| formula | space group | case | method | result |
|---|---|---|---|---|
| Ag17Cu3 | P1 | Cd substituting for Ag (site 13 of 17), 1 in 34 | OFR2 | density of states N(E) averaged over approximately E$_F$ ± 0.4 eV 0.260 states/eV per atom |
| Mn$_3$FeB$_4$ | Pm | - | HSE06 | density of states N(E) averaged over approximately E$_F$ ± 0.4 eV 0.239 states/eV per atom; spin polarization P close to the Fermi level 13.66 %; largest single-site spin moment (m$_{max}$) 2.740 μB |
| Rh$_3$In | P6$_3$/mmc | - | SCAN+rVV10 | density of states N(E) averaged over approximately E$_F$ ± 0.4 eV 0.908 states/eV per atom |
| CaCo$_6$As$_4$ | P$\bar{6}$m2 | substitutional iridium impurity at the cobalt site (11-fold site), 1 in every 18 substituted | r2SCAN+rVV10 | density of states N(E) averaged over approximately E$_F$ ± 0.4 eV 0.647 states/eV per atom |